evGW0@r2SCAN run on Ca2ZnO3 in Immm finished: calculated E_gap = 4.87 eV
GW (G₀W₀@HSE06) run on Co4AsP3SeS3 in R3 finished: calculated E_gap = 2.39 eV
evGW@r2SCAN run on Ga3AlP2As2 in Pmm2 finished: calculated E_gap = 2.05 eV
r2SCAN+D3(BJ) run on Ga5As4Sb in Imm2, on the lattice of Al5As4Sb finished: calculated E_gap = 0.55 eV
MS2 run on HfSeTe in P3m1, at 3 GPa finished: calculated E_gap = 0.00 eV
r²SCAN run on SnGe5N8 in F-43m, +1.6% biaxial strain in the (001) plane, other dimensions held finished: calculated E_gap = 1.79 eV
GGA-PBEsol run on WMn2Pt in P4/mmm, +1.6% uniaxial strain along [110] finished: calculated E_gap = 0.00 eV
r²SCAN run on NbVN2 in P3m1, on the lattice of NbAlN2 finished: calculated E_gap = 0.00 eV
HSE run on Be2MgCdSe4 in I-4 finished: calculated E_gap = 3.33 eV
HSE06+D3(BJ) run on Ba2IrNi in R3m finished: calculated E_gap = 0.00 eV
r²SCAN run on PtIr2Cu3 in P-6m2, (0001) in-plane biaxial strain of +0.75% finished: calculated E_gap = 0.00 eV
HSE run on Na2LiGaF6 in Fm-3m finished: calculated E_gap = 8.40 eV